We ran r²SCAN on Sn2Co4ZrY (P4/mmm) and found that its density ρ is 8.39 g/cm³, its energy above the lowest-energy combination of other phases is 87 meV/atom, its cohesive energy E_c is 4.73 eV/atom and its total density of states (TDOS) at E_F is 0.19 per eV per atom. When Li10O3I4 (C2/m) is calculated with GGA-PBE, the density ρ is 3.37 g/cm³, the energy above the lowest-energy combination of other phases is 39 meV/atom and the cohesive energy E_c is 3.32 eV/atom. When Cr4CoZnS8 (F-43m) is calculated with r²SCAN, the density ρ is 3.97 g/cm³ and the cohesive energy E_c is 4.13 eV/atom. When SnMn2Se3S (Amm2) is calculated with r²SCAN, the density ρ is 5.32 g/cm³ and the cohesive energy E_c is 3.63 eV/atom. We ran r²SCAN on Ni3CuH2 (Cmmm) and found that its density ρ is 8.51 g/cm³, its energy above the lowest-energy combination of other phases is 29 meV/atom, its cohesive energy E_c is 3.73 eV/atom and its total density of states (TDOS) at E_F is 0.50 per eV per atom. When In8NiZr2 (P4/mmm) (treated as non-magnetic) is calculated with r²SCAN, the density ρ is 8.14 g/cm³, the cohesive energy E_c is 3.46 eV/atom and the total density of states (TDOS) at E_F is 0.406 per eV per atom. We ran r²SCAN on CeNH (F-43m) and found that its density ρ is 6.46 g/cm³ and its cohesive energy E_c is 4.90 eV/atom. We ran GGA-PBE on Ga5As3Te3 (P1) and found that its density ρ is 5.26 g/cm³, its energy above the lowest-energy combination of other phases is 20 meV/atom and its cohesive energy E_c is 2.98 eV/atom. We ran r2SCAN+D4 on S4I (P21) and found that its density ρ is 2.69 g/cm³ and its energy above the lowest-energy combination of other phases is 23 meV/atom. We ran r2SCAN+D4 on S7O (P21) and found that its density ρ is 2.14 g/cm³ and its energy above the lowest-energy combination of other phases is 67 meV/atom. When LaBa2Li2N3 (P3m1) is calculated with r²SCAN, the density ρ is 4.70 g/cm³, the cohesive energy E_c is 3.92 eV/atom and the total density of states (TDOS) at E_F is 0.37 per eV per atom. When tetragonal caesium azide is calculated with r²SCAN, the density ρ is 3.33 g/cm³, the energy above the lowest-energy combination of other phases is -20 meV/atom and the cohesive energy E_c is 3.95 eV/atom. Experimentally, it has a density of 3.5 g/cm³ (approximate).